## low-cristobalite SiO<sub>2</sub> (101) facet terminated by single silanols at 4.9/nm², surface O atom (bonded to H and Si, and to Ga of the adsorbate; donating an H bond to O; 0.1 Å below the adsorbate-free surface's top heavy atom) beside intact adsorbed GaCl3, surface coverage 0.61 nm⁻²
PBEsol ΔSCF on r2SCAN+rVV10 geometries results
remark: its lab check passed, but had no case like this
O 1s BE (vs. E<sub>vac</sub> of the adsorbate-free surface, one-point calibration to experiment): 539.54 eV
O 1s binding energy shift relative to the substrate peak: 1.60 eV